First-principles data

low-density a-InGaZnO4 (ρ = 5.24 g/cm³), O atom (bonded to 2 In and 2 Zn at 1.92 to 2.16 Å), defect-free, quenched sample 2
functional: r2SCAN
remark: such values missed their lab check; a learned potential made the glass
quadrupole coupling C_Q of ¹⁷O: 2.16 MHz
field-gradient asymmetry η: 0.59

unsupported 6-cation-layer HfO2 (-111) slab cleaved from the monoclinic P21/c phase, bare, doped with 1 Nb for Hf and 1 N for O per 44 Å² cell, dopants in the second cation layer
functional: r2SCAN on r2SCAN+rVV10 geometries
remark: the same calculation in r2SCAN+rVV10 missed its lab check
segregation energy from the film's middle (negative if favorable): -0.156 eV per Nb

fcc Cu, V_Cu-mediated Ni_Cu diffusion, path: the lowest for long-range travel
functional: r2SCAN
migration barrier: 1.14 eV

Y-substituted wurtzite GaN (8.33% cation-site substitution), (0001) film at -3% biaxial strain, one quasi-random Ga44Y4N48 cell, uniform polarization reversal through the layered hexagonal structure
functional: HSE06 on r2SCAN+rVV10 geometries
theoretical band gap (at the transition state): 2.78 eV

decomposition of chemisorbed or physisorbed CH3NH2 to surface-bound CH2NH2 and H on Al/Co-terminated CoAl(110)
functional: RPBE//rev-vdW-DF2
activation barrier from the adsorbed reactant: 1.00 eV
energy of the transition state relative to the gas-phase reactant: 0.51 eV

substitutional C on the Se site in freestanding 2H-WSe2 monolayer
functional: HSE06
remark: a lower bound, as the guest's own compounds aren't counted; not checked against measurements
formation energy when neutral (W-rich, with C from graphite): 2.34 eV
formation energy when neutral (Se-rich, with C from graphite): 3.31 eV

bare (111)-oriented iridium surface, surface Ir atom (bonded to 9 Ir, and to O of the adsorbate; 0.1 Å above the adsorbate-free surface's top heavy atom; one of 3 alike) beside adsorbed atomic O, coverage 0.98 per nm²
functional: r2SCAN+rVV10
shortest bond length Ir-Ir: 2.67 Å
longest bond length Ir-Ir: 2.78 Å
bond length Ir-O (to the adsorbate): 2.03 Å

clean C54-TiSi2(001) slab, O atom (bonded to Si and Ti of the surface) of reacted O2 (split into 2 × O (on Si and Ti)), coverage 0.64 per nm²
functional: r2SCAN ΔSCF on r2SCAN+rVV10 geometries
remark: its lab check passed, but had no case like this; the thin slab distorts; the surface is metastable, as it has a lower form; other products may be lower
core-level O 1s binding energy (from the Fermi level, calibrated to one measured line): 530.11 eV

gaseous SnH3(NCO), name: trihydrido(isocyanato)tin
functional: binary-encounter-Bethe (BEB) theory on Hartree-Fock orbitals with an ωB97M-V threshold
remark: not checked against measurements
total electron-impact ionization cross section at 100 eV: 8.48 Å²
total electron-impact ionization cross section at 200 eV: 6.81 Å²
total electron-impact ionization cross section at 500 eV: 4.04 Å²
total electron-impact ionization cross section at 1000 eV: 2.46 Å²

Al2YGe2 (P-3m1), r2SCAN structure
functional: r2SCAN
mean Fermi velocity: 8.45 ×10⁵ m/s

MoH2 adsorbed on Mo/Si-terminated tetragonal MoSi2(110)
functional: rev-vdW-DF2
remark: this method missed its lab check
formation energy (against Mo(s) and H2(g)): 0.35 eV

AbA-BcB-AbA-BaB-AcA-stacked 5-layer MoS2, sites lettered from the bottom, anions in capitals
functional: rev-vdW-DF2 with spin-orbit coupling
remark: not checked against measurements
conduction band minimum relative to the vacuum above (at 0.53 of the way from Γ to K): -4.642 eV
share of the conduction band minimum on layer 1 from the bottom: 8 %
share of the conduction band minimum on layer 2 from the bottom: 19 %
share of the conduction band minimum on layer 3 from the bottom: 42 %
share of the conduction band minimum on layer 4 from the bottom: 26 %
share of the conduction band minimum on layer 5 from the bottom: 6 %

adlayer of HfCp on Hf/N-terminated HfN(100), 1.03 nm² cell
functional: rev-vdW-DF2
work function (1.0 per nm²): 3.46 eV
mean Bader charge per adsorbate (1.0 per nm²): 0.23 e
work function (3.9 per nm²): 3.34 eV
mean Bader charge per adsorbate (3.9 per nm²): 0.14 e

low-quartz SiO2 (0001) surface covered with geminal silanols at 9.7 OH groups per nm², etch step (*O)2Si(OH)2 + HCOOH(g) → (*O)Si(OCHO)(OH)2 + *OH (HCOOH breaking the Si-O back bond), 1.44 nm² cell
functional: HSE06-D3(BJ)//r2SCAN+rVV10 with a CCSD(T) cluster correction
remark: not checked against measurements
adsorption energy before reaction (negative if bound): -0.58 eV
reaction energy (from the separated reactants to the product): 1.21 eV

dissociation of gaseous WCl4(OH) into WCl4 and OH
functional: B2GP-PLYP-D3(BJ)//ωB97X-D3(BJ)
remark: not checked against measurements
bond dissociation energy at 0 K: 3.60 eV

hydroxylated monoclinic ZrO2(-111) with 4.5 bridging OH nm⁻², reaction O-H* + MoO2Cl2 → O-MoO2Cl* + HCl at a full inhibitor layer of butanethiol (bound by BuSH + OH* → C4H9S* + H2O; 3.0 per nm²), less one molecule per cell,, 1.33 nm² cell
functional: ωB97M-V//r2SCAN+rVV10
remark: not checked against measurements; the separated products may be too high
reaction energy (from the separated reactants to the separated products): -0.37 eV